First-principles data

At the HSEsol level, orthorhombic ordered Sn0.5Si0.125Ge0.375 [Pmm2, no. 25] (applied [001]–[100] shear of +6.75%) shows a density of states within about 0.2 eV of the Fermi energy of 0.048 states/eV per atom, a strain energy Es of 16.93 meV per atom and a shear stress component of 2.877 GPa.